DFT results

Crystal  Symmetry  Case  Functional  Result
Cu3GeSe4  I-42m, tetragonal  -  DFT (r2SCAN)  ω_log (r2SCAN) 12.0 meV; λ⟨ω²⟩ 73 meV²
Au2Bi3  P6_3/mmc, hexagonal  -  r²SCAN+rVV10  ħω_p (largest principal component) 6.99 eV
Na3NdBi  P4/nmm  -  DFT (r2SCAN)  ρ 3.56 g/cm3; D(EF) 0.431 per eV per atom
PtGeO4  P2/m, monoclinic  temperature: 300  Boltzmann equation in r²SCAN  lattice thermal conductivity (κxx + κyy + κzz)/3 at 300 K (r2SCAN, BTE) 31.85 W m⁻¹ K⁻¹; smallest principal value of the lattice thermal conductivity tensor at 300 K from the Boltzmann transport equation with r²SCAN 23.31 W m⁻¹ K⁻¹; highest-to-lowest directional ratio of lattice thermal conductivity κl at 300 K obtained by solving the BTE with r2SCAN force constants 1.96; average relative linewidth ⟨Γ/ω⟩ at 300 K from the r2SCAN phonon Boltzmann equation 1.09 %; relative coherence contribution to the lattice thermal conductivity at 300 K (BTE, r2SCAN) 0.71 %
GaIrSe3  Pnma  temperature: 300  Boltzmann equation in PET-MAD, on a structure that the potential relaxed and DFT didn't  mean LTC at 300 K (phonon Boltzmann equation, machine-learned force field) 11.49 W m⁻¹ K⁻¹; largest principal value of the lattice thermal conductivity tensor at 300 K (machine learning interatomic potential, phonon BTE) 23.26 W m⁻¹ K⁻¹; lowest directional lattice thermal conductivity at 300 K from the Boltzmann transport equation with a machine-learning interatomic potential 5.34 W m⁻¹ K⁻¹; MLIP-based Boltzmann-transport lattice thermal conductivity anisotropy (highest/lowest direction) at 300 K 4.36; mean phonon thermal conductivity κph at 300 K for isotopically pure material (Boltzmann transport, machine-learned force field) 11.75 W m⁻¹ K⁻¹; MLIP-predicted mean relative line width of the phonon modes at 300 K from the Peierls-Boltzmann equation 0.63 %
NiPtS2  Pmna  -  r²SCANh  computed direct band gap 1.21 eV; ρ 7.72 g/cm3; energy above the lowest-energy combination of other phases 84 meV atom⁻¹
Mn2NSe  I-42d  -  DFT (r2SCAN)  E_f -0.59 eV per atom
Ge3Te2Se  Pnma, orthorhombic  (100) surface  r²SCAN+rVV10  IP 4.46 eV